Computed values

* ordered Ga0.125Al0.875N (space group Cm), Re substitutional on Al, chemically ordered alloy, 4b site, 4 N neighbors, mean bond length 1.89 Å: HSE06 hybrid DFT nearest-neighbour Re–N distance, charge state +4 1.80 Å, Δr(Re) from the lattice site, q = +4 0.03 Å, nearest-neighbour Re–N distance, charge state +3 1.85 Å, Δr(Re) from the lattice site, q = +3 0.06 Å, nearest-neighbour Re–N distance, charge state +2 1.90 Å, Δr(Re) from the lattice site, q = +2 0.10 Å
* gaseous Ru(OH), name: hydroxoruthenium: binary-encounter-Bethe (BEB) theory on G0W0 levels//ωB97X-D3(BJ) (remark: not checked against measurements) rate coefficient for ionization by electron impact (Maxwell–Boltzmann distribution, k_BT_e = 2 eV) 9.3e-16 m³/s, rate coefficient for ionization by electron impact (Maxwell–Boltzmann distribution, k_BT_e = 3 eV) 5.1e-15 m³/s, rate coefficient for ionization by electron impact (Maxwell–Boltzmann distribution, k_BT_e = 5 eV) 2.3e-14 m³/s, rate coefficient for ionization by electron impact (Maxwell–Boltzmann distribution, k_BT_e = 10 eV) 9e-14 m³/s